First-principles data

AlP:Si (F-43m, N_Si = 7.6×10²⁰ cm⁻³, 3.12% of Al sites), periodic array of neutral dopants, at the undoped r2SCAN lattice, no spin-orbit coupling
functional: HSE06 on r2SCAN geometries
remark: this method missed its lab check
electron optical mass (pristine host, rigid-band model, same carrier concentration): 0.408 m0
unscreened Drude plasma frequency of the pure host with equivalent rigid-band electron doping: 1.60 eV

P21/c ZrO2 with 6.25% of the cations replaced by Tm, charge-balanced by O vacancies at 1.56% site concentration, stress-free, one quasi-random Zr30Tm2O63 cell
functional: r2SCAN
remark: not checked against measurements
direction-averaged optical permittivity: 4.77

wurtzite AlN, Be_{Al}-Zn_{Al} associate, charge +1, spin 3/2, about Cs symmetry, nucleus: Al with 4 N at 1.87 to 1.89 Å, 1.89 Å from the atom with the most spin
functional: r2SCAN on HSE06 geometries
remark: a lower, rearranged state exists; a state with opposed spins is lower; the ground state is unsure
aluminum-27 nuclear quadrupole coupling eQV_zz/h: 3.97 MHz
∫(ρ↑ − ρ↓) dV over the atom's Voronoi cell: -0.004 electrons

non-crystalline Ga-Zn oxide of metal composition Ga:Zn = 1:5, Zn atom (neighbours O at 2.00, 2.00, 2.03 and 2.08 Å; nearest metal Zn at 2.91 Å; 3.36 Å from the defect) at an O vacancy holding one H (charge 0; as H on metal; the missing O was bonded to 2 Ga and 1 Zn; nearest metals Ga at 1.7 Å, Zn at 2.0 Å, Ga at 2.9 Å, Zn at 3.0 Å and Zn at 3.3 Å)
functional: HSE06 on r2SCAN geometries
remark: not checked against measurements; a learned potential made the glass; it may ionize in a larger cell; the isotropic part lacks core polarization; this form is never the stable one in HSE06
isotropic value of the ⁶⁷Zn hyperfine A tensor: 52.8 MHz
smallest-magnitude principal value of the ⁶⁷Zn hyperfine tensor: 48.7 MHz
⁶⁷Zn hyperfine coupling Ayy (intermediate-magnitude principal value): 51.9 MHz
⁶⁷Zn hyperfine tensor eigenvalue of greatest magnitude: 57.7 MHz